First-principles data

Task: estimate the r2SCAN result for monoclinic Ba2Ga4Al (P21/m).
Answer: real part ε_1 of the complex permittivity for 633 nm light 1.5 and imaginary part of the dielectric constant at a wavelength of 633 nm 31

Q: What does r2SCAN give for Ba4SrB3N6 (Im-3m)?
A: The real part ε_1 of the complex permittivity for 633 nm light is 3.1 and the imaginary part of the dielectric constant at a wavelength of 633 nm is 1.5.

Task: estimate the r2SCAN result for hexagonal LaPtP (P63/mmc).
Answer: real part ε_1 of the complex permittivity for 633 nm light 5.3 and imaginary part of the dielectric constant at a wavelength of 633 nm 9.6

Q: What does r2SCAN give for zeta-V4C3?
A: The real part ε_1 of the complex permittivity for 633 nm light is 0.00 and the imaginary part of the dielectric constant at a wavelength of 633 nm is 28.